With PET-OMat-S (machine-learned potential), we obtain for ordered AlP0.25As0.25Sb0.5 (I-42m) a shear modulus (Hill average) of 32.22 GPa, a Young's modulus (Hill average) of 81.80 GPa, an elastic constant C11 of 91.26 GPa, an elastic constant C12 of 43.28 GPa, an elastic constant C13 of 45.44 GPa and an elastic constant C33 of 82.12 GPa.